Calculated properties

Calculations on yttrium replacing titanium in NiAs-type titanium(II) selenide (1/18 substitution) with DFT (LDA) yield a DOS near EF (about ±0.4 eV) of 0.756 states/eV per atom.

Calculations on a (001) slab of Sn4Ir4In2Ca (#121) (4.8 Å slab) with r2SCAN+SOC (remark: doubtful: it includes the strain energy of another functional's geometry) yield a surface energy per unit area of 1.42 J/m².